At the r2SCAN+rVV10 level, the (110) surface of Ra2PdAg (Fm-3m) shows an E_vac − EF of 2.20 eV.

At the PBE level, a (1 0 3)-oriented surface of tetragonal Ag2BaSn2 (I4/mmm) shows an E_vac − EF of 3.60 eV.

According to r2SCAN, the (001) surface of BaAgBi (P4/nmm) has an E_vac − EF of 2.18 eV.

According to r2SCAN, the (10-12) surface of Hf4NS (P63/mmc) has an E_vac − EF of 3.90 eV.